DFT results

InScCaTeSe6 (#5) was studied in DFT-r2SCAN, where its formation energy from the elements equals -1.09 eV atom⁻¹.
the calcium terbium gallium telluride CaTbGaTe4 (#62) was studied in r²SCAN+rVV10, where its formation energy from the elements equals -1.26 eV atom⁻¹.
PbCr2Sn3O24P4 (#1) was studied in r²SCAN+rVV10, where its formation energy from the elements equals -1.99 eV atom⁻¹.
the zirconium nitride Zr13N15 (#12) was studied in DFT-r2SCAN, where its formation energy from the elements equals -1.84 eV atom⁻¹.
Within DFT-r2SCAN, the thallium niobium oxide Tl3Nb4O12 (#166) is found to have a formation energy from the elements of -2.30 eV atom⁻¹.
Within DFT-r2SCAN, zircon-type lutetium orthoarsenate is found to have a formation energy from the elements of -2.58 eV atom⁻¹.
Within DFT-r2SCAN, intermetallic ThCo3 (#11) is found to have a formation energy from the elements of 0.06 eV atom⁻¹.
Zn3Mg2TeS4 (#4) was studied in DFT-r2SCAN, where its formation energy from the elements equals -1.14 eV atom⁻¹.
Within DFT-r2SCAN, Zr3AlSi2Se3 (#59) is found to have a formation energy from the elements of -1.15 eV atom⁻¹.
the titanium niobium carbide Ti6Nb2C7 (#212) was studied in DFT-r2SCAN, where its formation energy from the elements equals -0.94 eV atom⁻¹.
the scandium selenide Sc2Se (#62) was studied in DFT-r2SCAN, where its formation energy from the elements equals -1.14 eV atom⁻¹.
Within DFT-r2SCAN, Na2NiGa6Al20O41 (C2/m) is found to have a formation energy from the elements of -2.91 eV atom⁻¹.
Within r²SCAN+rVV10, the mercury cadmium indium selenide HgCd3In8Se16 (#111) is found to have a formation energy from the elements of -0.68 eV atom⁻¹.
TiTa5C4 (C2/m) was studied in DFT-r2SCAN, where its formation energy from the elements equals -0.70 eV atom⁻¹.
Within DFT-r2SCAN, tetragonal zircon BiVO4 (I41/amd) is found to have a formation energy from the elements of -2.12 eV atom⁻¹.
Within DFT-r2SCAN, Ir2CuB (P63/mmc) is found to have a formation energy from the elements of -0.14 eV atom⁻¹.